Calculated properties

Calculations on H* on Ni-terminated delta-Ni2Si(100), axes b < a < c, pre-covered by 15.3 Si*/nm² (1.05 nm² cell) with rev-vdW-DF2 yield a nearest surface Si distance from adsorbate H of 1.51 angstrom.